At the SOGGA11 level, the neutral Ag_Zn defect in tetragonal Ag2ZnCl4 [No. 82] (35-atom supercell) shows a total spin moment per cell of 0.992 μ_B and a largest atomic spin magnetic moment of 0.170 μ_B.

According to r²SCAN+rVV10, the neutral Vac_Al defect (next to 2 As and 2 P) in monoclinic InAl2P2As [No. 8] (36-atom supercell) (remark: doubtful: the moment doesn't fit the electron count, so bands are partly filled on this k-mesh) has a total spin moment per cell of 2.883 μ_B and a largest atomic spin magnetic moment of 0.384 μ_B.

At the r²SCAN+rVV10 level, Zn substituting for Al in Al2SiS [I-42d] (1 in 32) shows a total spin moment per cell of 1 μ_B and a largest atomic spin magnetic moment of 0.137 μ_B.

At the N12 level, the P_O defect (2-fold site) in monoclinic LiNbO3 [No. 6] (on 1 of 18 sublattice sites) shows a total spin moment per cell of 1.001 μ_B and a largest atomic spin magnetic moment of 0.324 μ_B.

At the r²SCAN+D3(BJ) level, Cd substituting for In (site 3 of 5) in In5Ga3Se5S3 [Cm] (10% Cd) (remark: doubtful: the moment doesn't fit the electron count, so bands are partly filled on this k-mesh) shows a total spin moment per cell of 0.567 μ_B and a largest atomic spin magnetic moment of 0.037 μ_B.

According to r²SCAN+rVV10, the Cu_Mg defect in rhombohedral MgHgO2 [No. 166] (on 1 of 13 sublattice sites) has a total spin moment per cell of 1 μ_B and a largest atomic spin magnetic moment of 0.701 μ_B.

At the r²SCAN+rVV10 level, the neutral As_i defect in monoclinic BeAs2 [No. 14] (48-atom supercell) shows a total spin moment per cell of 1 μ_B and a largest atomic spin magnetic moment of 0.268 μ_B.

At the vdW-DF-cx level, the P_O defect in zircon LuVO4 (doped with 4.17% phosphorus) shows a total spin moment per cell of 1 μ_B and a largest atomic spin magnetic moment of 0.656 μ_B.

At the DFT-LDA level, the Si_P defect in tetragonal GaBP2 [No. 115] (on 1 of 16 sublattice sites) (remark: doubtful) shows a total spin moment per cell of 0.158 μ_B and a largest atomic spin magnetic moment of 0.016 μ_B.

At the r²SCAN-L level, the Cd_In defect in orthorhombic InAl3N4 [No. 65] (on 1 of 4 sublattice sites) (remark: doubtful) shows a total spin moment per cell of 0.273 μ_B and a largest atomic spin magnetic moment of 0.032 μ_B.

According to LAK, the Zn_Mo defect in ε-MoO3 (doped with 25% zinc) has a total spin moment per cell of 4 μ_B and a largest atomic spin magnetic moment of 1.468 μ_B.

At the LDA+SOC level, the Ru_Rh defect (4-fold site) in tetragonal Sr2Rh3AgSb4 [No. 115] (doped with 16.7% ruthenium) (remark: doubtful) shows a total spin moment per cell of 0.006 μ_B.

At the GGA-PBEsol level, Mn substituting for V in scheelite-type ScVO4 [I41/a] (1 in 4) shows a total spin moment per cell of 2 μ_B and a largest atomic spin magnetic moment of 1.452 μ_B.

At the GGA-PBEsol level, the Bi_Zr defect in scheelite-type ZrGeO4 (doped with 25% bismuth) (remark: doubtful) shows a total spin moment per cell of 0.356 μ_B and a largest atomic spin magnetic moment of 0.058 μ_B.

At the BEEF-vdW level, the neutral Mn_i defect in trigonal FrMnO6At [No. 149] (27-atom supercell) (remark: not the ground state) shows a total spin moment per cell of 12.07 μ_B and a largest atomic spin magnetic moment of 4.494 μ_B.

According to GGA-PBEsol, the P_Se defect (site 3 of 7) in rhombohedral Mg2Cd4HgSe7 [No. 160] (on 1 of 28 sublattice sites) (remark: doubtful: the moment doesn't fit the electron count, so bands are partly filled on this k-mesh) has a total spin moment per cell of 0.555 μ_B and a largest atomic spin magnetic moment of 0.094 μ_B.